First-principles data

Crystal; Space group; System; Functional; Result
hexagonal lithium sodium carbonate; P-62m; -; HSE06; calculated energy gap 6.32 eV
rhombohedral Pb3Na2S4; R-3m; -; r2SCAN+rVV10; net magnetic moment μ 0.00 μ_B/atom
triclinic Cr6O11; P-1; -; r2SCAN+U; average volume per atom 9.6 Å^3/atom
rhombohedral TiZrN2; R-3m; point defect F_{i}; r2SCAN; "F binding energy (one added atom) -0.62 eV; effective volume of one added fluorine atom 12.5 Å³; difference in total cell magnetic moment (with minus without one interstitial F atom) 0.00 μ_B"
orthorhombic PbIn5; Cmmm; (151) face; r2SCAN; surface energy per unit area 0.36 J/m^2
cubic SnNi2Gd; Fm-3m; (210) face; r2SCAN; surface energy per unit area 1.19 J/m^2
hexagonal Ti3Hf; P6/mmm; (10-11) face; r2SCAN+rVV10; WF 3.75 eV
cubic SnRh4Ti4Sb3; P-43m; compare: mixture; LDA against the same mixture relaxed again; LDA energy relative to the mixture of competing phases 23 meV per atom
rhombohedral BaNi2As2O8; R-3; point defect V_{Ni}^{0}, Ni-rich regime; r2SCAN+U; defect formation enthalpy ΔH_f 5.48 eV
tetragonal PdLa2BaO5; P4/mbm; -; DD-r2SCANH with spin-orbit coupling; calculated energy gap 4.73 eV
hexagonal GaZnDy; P63/mmc; (10-13) face; r2SCAN; surface energy per unit area 1.31 J/m^2
hexagonal Pt4CeB; P6/mmm; (0001) face; r2SCAN; surface energy per unit area 1.56 J/m^2
Ti5TaC5; C2/m; element: H; the filling of voids (a learned potential's choice of filling); moles of H atoms taken up per mole of host formula units 1
trigonal ZnMgTeS; P3m1; (11-20) face; r2SCAN+rVV10; surface energy per unit area 0.49 J/m^2
hexagonal InCuCe; P-62m; (11-21) face; r2SCAN; surface energy per unit area 1.01 J/m^2
Suzuki-type CdNa6Cl8; -; -; HSE06; calculated energy gap 5.62 eV